Computed values

α-quartz GeO2 (P3121), Hf on Ge's site next to Si on Ge's site, charge +1, spin 1/2, about C1 symmetry, nucleus: Ge with 4 O at 1.73 to 1.74 Å, 4.4 Å from the atom with the most spin by HSE06 hybrid DFT (remark: HSE06, which gave the structure, may spread the hole too far) -> ⁷³Ge quadrupolar coupling constant 10.1 MHz, electric field gradient asymmetry parameter 0.85, spin density integrated over the atom's Voronoi cell -0.001 electrons, p-projected spin magnetization within the atom's PAW sphere -0.001 electrons, integrated d spin density inside the atomic PAW sphere 0.001 electrons